Q: What does rev-vdW-DF2 give for solid Cr(C15H22)(CO)3 (C15H22 has SMILES Cc1ccc2c(c1)C(C)(C)CCCC2C) (P212121 molecular crystal, primitive cell of 4 formula units)?
A: The d_avg(Cr–C) is 2.094 angstrom, the shortest O···H contact between neighbouring molecules is 2.34 angstrom, the shortest C···H contact between neighbouring molecules is 2.67 angstrom and the closest intermolecular H···H contact is 2.22 angstrom.